According to r²SCAN, a chlorine atom occupying a fluorine lattice site in MgVF6 (R-3) (sublattice concentration 1/24) (remark: doubtful: the cells may differ in a second way, such as a distortion that only some of them made, so their differences needn't come from the stated change) has an electronic density of states near the Fermi level (within about 0.4 eV) of 0.115 states/eV per atom. According to PBEsol+SOC, Hf substituting for U in UNi4Zn (F-43m) (1 in 4) has an electronic density of states near the Fermi level (within about 0.4 eV) of 1.056 states/eV per atom. At the mBEEF level, Sc10Sb3Te3 (P-62m) shows an electronic density of states near the Fermi level (within about 0.4 eV) of 0.754 states/eV per atom. According to r²SCAN+SOC, a neutral barium monovacancy in BaSrPdAg (F-43m) (32 atoms/cell) has an electronic density of states near the Fermi level (within about 0.4 eV) of 0.458 states/eV per atom. At the r²SCAN+D3(BJ)-ATM level, a neutral lanthanum-on-platinum antisite defect in SrLaPt2P2 (P63/mmc) (48 atoms/cell) shows an electronic density of states near the Fermi level (within about 0.4 eV) of 0.317 states/eV per atom. According to LDA, Sc2MnMoO6 (R3) (remark: doubtful) has an electronic density of states near the Fermi level (within about 0.4 eV) of 0.404 states/eV per atom, a spin polarisation of the electronic states near the Fermi level of -66.27 % and a maximum local spin moment of 3.961 Bohr magnetons. At the PBEsol+SOC level, a palladium atom occupying a germanium lattice site (next to 3 Co and 6 Ti) in TiCoGe (P31m) (sublattice concentration 1/9) shows an electronic density of states near the Fermi level (within about 0.4 eV) of 0.788 states/eV per atom, a total spin moment per cell of 6.138 Bohr magnetons, a maximum local spin moment of 1.005 Bohr magnetons and a magnitude of the largest atomic orbital magnetic moment of 0.044 Bohr magnetons. According to HSE, In substituting for Mg in Mg3Rh3Ge (R-3m) (1 in 12) has an electronic density of states near the Fermi level (within about 0.4 eV) of 0.153 states/eV per atom. According to LAK, Al8As3PSb4 (R-3m) has an electronic density of states near the Fermi level (within about 0.4 eV) of 0.324 states/eV per atom. According to r²SCAN, a neutral chromium monovacancy in MoCrC (P3m1) (27 atoms/cell) has an electronic density of states near the Fermi level (within about 0.4 eV) of 0.634 states/eV per atom. According to r²SCAN, a palladium atom occupying a silver lattice site in α′-Ag3In (sublattice concentration 1/24) (remark: doubtful) has an electronic density of states near the Fermi level (within about 0.4 eV) of 0.313 states/eV per atom. According to LDA, Ba3Sc2ZrO9 (P-3m1) has an electronic density of states near the Fermi level (within about 0.4 eV) of 0.813 states/eV per atom. At the LDA level, HfIrSb (P-42m) shows an electronic density of states near the Fermi level (within about 0.4 eV) of 0.316 states/eV per atom. At the AM05 level, a neutral C vacancy (next to 6 V) in VNbCSn (P-3m1) (32-atom cell) shows an electronic density of states near the Fermi level (within about 0.4 eV) of 0.599 states/eV per atom. At the r²SCAN level, LaYSbBi (R3m) shows an electronic density of states near the Fermi level (within about 0.4 eV) of 0.130 states/eV per atom. At the LDA level, a neutral nitrogen monovacancy in Hf3N (P6322) (24 atoms/cell) shows an electronic density of states near the Fermi level (within about 0.4 eV) of 0.672 states/eV per atom. According to HSE, a neutral Mg-on-Ge antisite in BaMg4GeSi2 (P4/mmm) (32-atom cell) has an electronic density of states near the Fermi level (within about 0.4 eV) of 0.189 states/eV per atom. At the HSE level, a neutral B interstitial in Ca6InO8 (Fm-3m) (30-atom cell) (remark: doubtful: the average over energy may be far from the value at the Fermi level itself, and can even change the other way) shows an electronic density of states near the Fermi level (within about 0.4 eV) of 0.084 states/eV per atom. According to HSE, tellurium on a lattice site in α-tin (sublattice concentration 1/32) (remark: doubtful) has an electronic density of states near the Fermi level (within about 0.4 eV) of 0.203 states/eV per atom. At the r²SCAN level, neutral oxygen in an interstitial position in Fe2Co2PtNi3 (Pmm2) (32 atoms/cell) shows an electronic density of states near the Fermi level (within about 0.4 eV) of 0.610 states/eV per atom, a spin polarisation of the electronic states near the Fermi level of -59.06 %, a total spin moment per cell of 49.63 Bohr magnetons and a maximum local spin moment of 3.234 Bohr magnetons. According to GGA-PBEsol, an aluminum atom occupying a germanium lattice site in Ti2Co3Ge (P63/mmc) (sublattice concentration 1/6) has an electronic density of states near the Fermi level (within about 0.4 eV) of 1.167 states/eV per atom. According to r²SCAN, AuBi2As (R3m) has an electronic density of states near the Fermi level (within about 0.4 eV) of 0.413 states/eV per atom. At the GGA-PBEsol level, a scandium atom occupying an iron lattice site (next to 4 Al and 4 Fe) in triiron aluminide (Fm-3m) (sublattice concentration 1/24) shows an electronic density of states near the Fermi level (within about 0.4 eV) of 1.002 states/eV per atom, a spin polarisation of the electronic states near the Fermi level of -22.14 %, a total spin moment per cell of 42.8 Bohr magnetons and a maximum local spin moment of 2.334 Bohr magnetons. According to r²SCAN, a neutral Au interstitial in La3Au3Zn8 (P-1) (28-atom cell) has an electronic density of states near the Fermi level (within about 0.4 eV) of 0.464 states/eV per atom.